DFT results

InGaHfS5 (space group P-3m1) by r²SCAN+rVV10 => energy separation to the next band at the valence band maximum 0.44 eV, minimum CB to CB+1 separation ΔE<sub>min</sub> around the CBM 0.29 eV, minimum VB1–VB2 splitting over states near the VBM 0.09 eV, avg. intralayer electron eff. mass 0.22 m_e
Zr2I3Br (space group Pmn21) by r²SCAN+rVV10 => energy separation to the next band at the valence band maximum 0.40 eV, minimum CB to CB+1 separation ΔE<sub>min</sub> around the CBM 0.00 eV, minimum VB1–VB2 splitting over states near the VBM 0.18 eV, heavier-carrier mean m* 1.12 m_e
CaLi<sub>2</sub>O<sub>7</sub>Ta<sub>2</sub> (space group I4/mmm, tetragonal) by r2SCAN => energy separation to the next band at the valence band maximum 0.12 eV, minimum CB to CB+1 separation ΔE<sub>min</sub> around the CBM 0.12 eV, minimum VB1–VB2 splitting over states near the VBM 0.00 eV
Zn7O6Cl2 (space group P-4m2) by r²SCAN+rVV10 => energy separation to the next band at the valence band maximum 0.50 eV, minimum CB to CB+1 separation ΔE<sub>min</sub> around the CBM 0.81 eV, minimum VB1–VB2 splitting over states near the VBM 0.00 eV, avg. intralayer electron eff. mass 0.28 m_e
Ca<sub>2</sub>I<sub>3</sub>InTe<sub>2</sub> (space group P3m1, trigonal) by r²SCAN+rVV10 => energy separation to the next band at the valence band maximum 0.00 eV, minimum CB to CB+1 separation ΔE<sub>min</sub> around the CBM 2.34 eV, minimum VB1–VB2 splitting over states near the VBM 0.00 eV, avg. intralayer electron eff. mass 0.18 m_e
ClNSn (space group Pmmn, orthorhombic) by r2SCAN => energy separation to the next band at the valence band maximum 1.28 eV, minimum CB to CB+1 separation ΔE<sub>min</sub> around the CBM 1.17 eV, minimum VB1–VB2 splitting over states near the VBM 0.14 eV, electron effective mass averaged in the layer plane from r2SCAN 0.25 m_e
Ac<sub>2</sub>CaO<sub>3</sub>Te (space group C2/m, monoclinic) by r2SCAN => energy separation to the next band at the valence band maximum 0.10 eV, minimum CB to CB+1 separation ΔE<sub>min</sub> around the CBM 0.23 eV, minimum VB1–VB2 splitting over states near the VBM 0.08 eV, absolute CBM offset between spin channels 0.00 eV, depth of the highest opposite-spin valence state below the valence band maximum 0.00 eV
ClInS (space group Pmmn, orthorhombic) by r²SCAN+rVV10 => energy separation to the next band at the valence band maximum 0.96 eV, minimum CB to CB+1 separation ΔE<sub>min</sub> around the CBM 0.02 eV, minimum VB1–VB2 splitting over states near the VBM 0.75 eV, absolute CBM offset between spin channels 0.00 eV, depth of the highest opposite-spin valence state below the valence band maximum 0.00 eV, mean in-plane effective mass of holes m<sub>h</sub>* 0.59 m_e
Al<sub>4</sub>O<sub>7</sub>Sr (space group C2/c, monoclinic) by r2SCAN => energy separation to the next band at the valence band maximum 0.75 eV, minimum CB to CB+1 separation ΔE<sub>min</sub> around the CBM 2.40 eV, minimum VB1–VB2 splitting over states near the VBM 0.67 eV, absolute CBM offset between spin channels 0.00 eV, depth of the highest opposite-spin valence state below the valence band maximum 0.00 eV
β-O<sub>3</sub>Te by r2SCAN => energy separation to the next band at the valence band maximum 0.10 eV, minimum CB to CB+1 separation ΔE<sub>min</sub> around the CBM 4.98 eV, minimum VB1–VB2 splitting over states near the VBM 0.00 eV, absolute CBM offset between spin channels 0.00 eV, depth of the highest opposite-spin valence state below the valence band maximum 0.00 eV
FeKSe<sub>2</sub> (space group I-4m2, tetragonal) by r2SCAN => energy separation to the next band at the valence band maximum 0.83 eV
BiCdO2I (space group I4mm) by r2SCAN => energy separation to the next band at the valence band maximum 0.53 eV, minimum CB to CB+1 separation ΔE<sub>min</sub> around the CBM 1.83 eV, minimum VB1–VB2 splitting over states near the VBM 0.24 eV
ClK<sub>2</sub>MnSb (space group P4/nmm, tetragonal) by r²SCAN+rVV10 => energy separation to the next band at the valence band maximum 0.00 eV, minimum CB to CB+1 separation ΔE<sub>min</sub> around the CBM 0.15 eV, minimum VB1–VB2 splitting over states near the VBM 0.00 eV, absolute CBM offset between spin channels 0.00 eV, depth of the highest opposite-spin valence state below the valence band maximum 0.00 eV
MgIn2Te3I2 (space group P3m1) by r²SCAN+rVV10 => energy separation to the next band at the valence band maximum 0.66 eV, minimum CB to CB+1 separation ΔE<sub>min</sub> around the CBM 0.33 eV, minimum VB1–VB2 splitting over states near the VBM 0.03 eV, avg. intralayer electron eff. mass 0.40 m_e
WSeS (space group P-6m2) by r2SCAN => energy separation to the next band at the valence band maximum 1.13 eV, minimum CB to CB+1 separation ΔE<sub>min</sub> around the CBM 0.99 eV, minimum VB1–VB2 splitting over states near the VBM 0.47 eV, electron effective mass averaged in the layer plane from r2SCAN 0.31 m_e
CsCrI3 (space group C2/c) by r²SCAN+rVV10 => energy separation to the next band at the valence band maximum 1.17 eV, minimum CB to CB+1 separation ΔE<sub>min</sub> around the CBM 1.89 eV, minimum VB1–VB2 splitting over states near the VBM 0.96 eV
Al<sub>2</sub>CuKS<sub>3</sub>Se (space group Ama2, orthorhombic) by r²SCAN+rVV10 => energy separation to the next band at the valence band maximum 0.96 eV, minimum CB to CB+1 separation ΔE<sub>min</sub> around the CBM 0.34 eV, minimum VB1–VB2 splitting over states near the VBM 0.68 eV
Cl<sub>4</sub>MnRb<sub>2</sub> (space group I4/mmm, tetragonal) by r²SCAN+rVV10 => energy separation to the next band at the valence band maximum 0.26 eV, minimum CB to CB+1 separation ΔE<sub>min</sub> around the CBM 0.01 eV, minimum VB1–VB2 splitting over states near the VBM 0.15 eV, absolute CBM offset between spin channels 0.00 eV, depth of the highest opposite-spin valence state below the valence band maximum 0.00 eV
AlGe<sub>2</sub>Se (space group P-3m1, trigonal) by r²SCAN+rVV10 => energy separation to the next band at the valence band maximum 0.00 eV, minimum CB to CB+1 separation ΔE<sub>min</sub> around the CBM 0.56 eV, minimum VB1–VB2 splitting over states near the VBM 0.00 eV, mean in-plane effective mass of holes m<sub>h</sub>* 0.30 m_e
Ga<sub>7</sub>I<sub>2</sub>Sb<sub>5</sub>Se<sub>2</sub> (space group Imm2, orthorhombic) by r²SCAN+rVV10 => energy separation to the next band at the valence band maximum 0.43 eV, minimum CB to CB+1 separation ΔE<sub>min</sub> around the CBM 0.23 eV, minimum VB1–VB2 splitting over states near the VBM 0.37 eV, avg. intralayer electron eff. mass 0.12 m_e
AsBrGa<sub>2</sub>Se (space group Pmn2<sub>1</sub>, orthorhombic) by r2SCAN => energy separation to the next band at the valence band maximum 0.43 eV, minimum CB to CB+1 separation ΔE<sub>min</sub> around the CBM 0.63 eV, minimum VB1–VB2 splitting over states near the VBM 0.16 eV, electron effective mass averaged in the layer plane from r2SCAN 0.18 m_e
K2Mn2SbP (space group P4mm) by r2SCAN => energy separation to the next band at the valence band maximum 0.00 eV, minimum CB to CB+1 separation ΔE<sub>min</sub> around the CBM 0.07 eV, minimum VB1–VB2 splitting over states near the VBM 0.00 eV
Mn<sub>3</sub>S<sub>2</sub>Se (space group Imm2, orthorhombic) by r²SCAN+rVV10 => energy separation to the next band at the valence band maximum 0.15 eV, minimum CB to CB+1 separation ΔE<sub>min</sub> around the CBM 0.00 eV, minimum VB1–VB2 splitting over states near the VBM 0.08 eV
Se<sub>4</sub>SiSn<sub>2</sub> (space group Pc, monoclinic) by r2SCAN => energy separation to the next band at the valence band maximum 0.77 eV, minimum CB to CB+1 separation ΔE<sub>min</sub> around the CBM 0.08 eV, minimum VB1–VB2 splitting over states near the VBM 0.52 eV, absolute CBM offset between spin channels 0.00 eV, depth of the highest opposite-spin valence state below the valence band maximum 0.00 eV, heavier-carrier mean m* 0.82 m_e